{"formula": "bare CoSi2(111), ending in a Si-Co-Si trilayer", "case": "surface Co atom (bonded to 7 Si, and to C of the adsorbate; 0.6 Å below the adsorbate-free surface's top heavy atom) beside intact adsorbed COS, coverage 0.91 per nm²", "xc": "r2SCAN ΔSCF on r2SCAN+rVV10 geometries", "remark": "its lab check passed, but had no case like this; at best metastable, as a reacted form is lower", "ΔE_B(Co 2p3/2) relative to the substrate line [eV]": 0.35, "initial-state term of ΔE_B(Co 2p3/2) relative to the substrate line [eV]": 0.37, "final-state (screening) contribution to the Co 2p3/2 binding energy shift from the substrate line [eV]": -0.02}
{"formula": "clean Co(0001)", "case": "Co atom (in C10H8Co; bonded to 10 C, and to Co of the surface) of reacted CoCp2 (split into C10H8Co (on Co) and 2 × H (on Co)), areal coverage of 1.19 per square nanometer", "xc": "PBEsol ΔSCF on r2SCAN+rVV10 geometries", "remark": "its lab check passed, but had no case like this; other products may be lower; less sure for a transition metal in a compound", "ΔE_B(Co 2p3/2) relative to the substrate line [eV]": 1.14}